Calculated properties

According to mBEEF, a (100) slab of La$_{2}$Pd$_{4}$P$_{3}$ [I$\bar{4}$m2] (film 6.2 angstroms in thickness) has a density of states within about 0.2 eV of the Fermi level of 0.435 states/eV per atom. At the LDA level, ScSnO$_{2}$ [R$\bar{3}$m] shows a density of states within about 0.2 eV of the Fermi level of 0.107 states/eV per atom. According to MACE-MPA-0 (machine-learned potential), MnRhCoSi [F$\bar{4}$3m] has a volume of 12.4 Å³/atom. At the r²SCAN+SOC level, a (100) slab of EuC$_{2}$ [I4/mmm] (film 5.7 angstroms in thickness) shows a net magnetic moment of 2.27 μB/atom. According to GGA-PBEsol, a (11$\bar{2}$0) slab of CaAlAsO [P6$_{3}$mc] (film 9.7 angstroms in thickness) has a surface energy of 0.85 J/m2. At the HSE06+D3(BJ) level, Pt$_{5}$SSe$_{8}$Te [P3m1] shows a density of states within about 0.4 eV of the Fermi level of 0.177 states/eV per atom. At the HSE level, a neutral In-on-Ir antisite defect (InIr) in IrCuIn$_{4}$ [Fmmm] (periodic cell with 24 atoms) shows a density of states within about 0.4 eV of the Fermi level of 0.379 states/eV per atom. According to SCAN+rVV10, Cl substituting for N in Ba2PdCuN [P4/mmm] (1 in 6) (remark: doubtful: it includes the strain energy of another functional's geometry) has a substitution energy of -0.68 eV. At the GGA-PBEsol level, a neutral N-on-C antisite in Ti6CN [P-31c] (48-atom cell) (remark: doubtful: the average over energy may be far from the value at the Fermi level itself, and can even change the other way) shows a density of states within about 0.4 eV of the Fermi level of 0.924 states/eV per atom. According to B3LYP, HgZn$_{3}$S$_{2}$Se$_{2}$ [P3m1] has a calculated widest gap near the Fermi level of 1.403 eV and a calculated gap between filled and empty levels of 1.403 eV. At the LDA level, Ni at the Mg position (NiMg) in Mg$_{2}$Sc$_{6}$O [Fm$\bar{3}$m] (sublattice concentration 1/8) (remark: doubtful: it includes the strain energy of another functional's geometry) shows a substitution energy of 0.28 eV. At the GGA-PBEsol level, Ga at the Ge position (GaGe) (6-fold site) in titanite-type CaGe$_{2}$O$_{5}$ [C2/c] (sublattice concentration 1/8) shows a net spin moment of the cell of 1 μB and a largest spin moment on one atom of 0.225 μB.